Calculated properties

Compound, Symmetry, Case, Functional, Remark, m_e* [m₀]
B1 NY, -, -, HLE16, -, 0.28
LaScVAsO8, I-4m2, -, M11-L, -, 1.54
Ba4O12RuTa2Zr, R-3m, -, DFT-PBEsol, -, 0.91
HfSSe, C2/m, "sheet, 1 layer", mTASK, -, 0.39
Au2Ba4O8Sr, I4/mmm, -, PBEsol+D3(BJ), -, 0.63
SSe2SiSn2Te, Cm, -, HLE17, -, 0.67
ordered In0.5GaAl0.5O3, R-3, -, PBEsol+D3, -, 0.27
Cs2HfBr4ClI, I4mm, -, DFT (LDA), doubtful, 1.49
Pb6Se5Te, C2/m, -, DFT-PBEsol, doubtful: the gap is so narrow that the bands may be inverted, 0.11
ordered W0.4Mo0.6S0.4Se1.6, Cm, "2D sheet, N = 2 layers", HSE12s, -, 0.42
GeHfO4, I4_1/amd, -, revTPSS, -, 0.43
KLiTe, P4/nmm, -, r2SCAN+D3(BJ), -, 0.27
CrI6LiRb2, P-3m1, -, r2SCAN+rVV10, doubtful, 1.14
GaNaO4Zn2, I-42m, -, DFT-PBEsol, -, 0.23
Be2C, Fm-3m, -, SG4, -, 0.29
ClHK2O, P2_1/m, -, DFT-r2SCAN, -, 0.47
Rb2KTa3O9, P3m1, -, DFT-PBEsol, -, 0.43
As3BiCa8O2, Amm2, -, DFT-r2SCAN, -, 0.28
Ag6AsO8P, R3, -, HLE16, -, 0.47
HfO8Si3, Immm, -, DFT-PBEsol, -, 0.80
Br2O2Pb4S, C2/m, -, HISS, -, 0.29
ordered Sc2Se1.5S0.5Te, Cm, -, r2SCAN+rVV10, doubtful, 0.49
ordered Ga0.5Al0.5Sb, Pmn2_1, -, MS1, -, 0.16
Pb2SnSTe2, P3m1, -, DFT-PBEsol, doubtful: the gap is so narrow that the bands may be inverted, 0.11